First-principles data

| crystal | space group | theory | volume [Å³ per atom] |
|---|---|---|---|
| Li3Zn | I4/mmm | r2SCAN+rVV10 | 16.2 |
| Th2C2Te | C2/c | r2SCAN | 21.9 |
| Zr2CuSi4 (zirconium copper silicide) | No. 63 | r2SCAN+rVV10 | 15.9 |
| Ag2GeO3 | No. 19 | HSE06 | 14.7 |
| SrP2 (strontium phosphide) | No. 14 | r2SCAN | 24.5 |
| Ag2InGaTe4 (silver indium gallium telluride) | No. 82 | HSEsol | 31.2 |
| AgAlSSe | No. 24 | HSE06 | 23.0 |
| La2SnTe (lanthanum tin telluride) | No. 15 | r2SCAN+rVV10 | 34.9 |